{"formula": "Si: silicon with 3 N added, in charge state +1, structure e79817", "xc": "PBEsol", "energy change from the start [eV]": -3.70}